- NaMnGe2O6 (C2/c): r2SCAN+U shear modulus G 48 GPa, elastic modulus 122 GPa
- Ta2Mo (I4/mmm): r2SCAN+rVV10, for the best-conducting or the mean polarisation (remark: above a zero of ε1 at 1.81 eV that is too damped to count) energy of the lowest-lying plasmon mode for the most conducting or the mean polarization 14.52 eV
- LiGaTiO4 (Imma): r2SCAN+U magnetic moment 0.00 μB per atom
- ilmenite-type magnesium metagermanate: r2SCANh ε_inf 3.27, frequency of the lowest Γ-point optical mode 209 cm⁻¹, maximum zone-center phonon frequency with LO-TO splitting 774 cm⁻¹
- TiSn9O20 (C2/m): r2SCAN+rVV10 magnetic moment 0.00 μB per atom
- TiNb3C4 (Cmmm): PBEsol cell volume per atom 10.8 A^3/atom
- Cd2ZnTe3 (Cc): Boltzmann equation in r2SCAN+rVV10 r2SCAN BTE coherent share of κ_lat at 300 K 3.06 %, anisotropy factor κ_lat(max)/κ_lat(min) at T = 300 K from the BTE with the r2SCAN meta-GGA 1.12, lattice thermal conductivity along the least conductive direction at 300 K (BTE, r2SCAN) 3.79 W/(m·K), average frequency-normalised phonon linewidth at 300 K (Boltzmann transport, r2SCAN) 1.88 %, directionally averaged lattice thermal conductivity κ_L at 300 K from the r2SCAN phonon BTE 3.95 W/(m·K)
- Hf5Sb4 (P6_3/mcm): r2SCAN, from the Fermi surface average plasma frequency 3.24 eV
- Ag2InGaO4 (R-3m): r2SCAN density 7.23 g/cm^3, energy relative to competing phases 49 meV per atom, cohesive energy 4.08 eV/atom
- ThMn6Ga2Sn4 (P6/mmm): r2SCAN cell volume per atom 19.0 A^3/atom
- Li2NiMn(PO4)2 (P2_1/m): r2SCAN+U magnetic moment 0.00 μB per atom
- MgIn2GeN4 (Pmn2_1): the Wannier-Mott model (on r2SCAN's masses and permittivity) (remark: by the Wannier-Mott model) lowest singlet exciton binding energy based on G0W0 quasiparticle energies 0.046 eV
- PtTl2 (I4/mcm): the Boltzmann equation for a metal (on r2SCAN's electron-phonon coupling, with PBEsol's spin-orbit correction) r2SCAN electron mean free path at 300 K, including any spin-orbit correction 3.7 nm, ρ_ph(300 K) from r2SCAN with any SOC correction 54.31 micro-ohm cm, r2SCAN square-wire resistivity ρ (w = 8 nm, T = 300 K, any SOC correction included) 67.0 micro-ohm cm, electron mean free time in the Drude model at 300 K 4.46 fs, maximum-to-minimum directional resistivity ratio from r2SCAN with any spin-orbit coupling correction 1.54, lowest principal value of ρ_e-ph at 300 K from r2SCAN with any correction for spin-orbit interaction 47.97 micro-ohm cm
- Sr6ScGa(BO3)6 (R-3): r2SCANh theoretical min. direct gap 6.44 eV, density 4.36 g/cm^3, energy relative to competing phases -11 meV per atom
- NiRhGe4(101) slab (P4/mmm), NSP calculation: r2SCAN WF 4.58 eV
- AgMg2GaTe4 (I-4): HSE06 theoretical E_gap 1.93 eV